Simulation summary

compound & symmetry & functional & theoretical band gap [eV] \\
\hline
ScI$_4$ & P$\bar{1}$ & G0W0 with spin-orbit coupling & 2.67 \\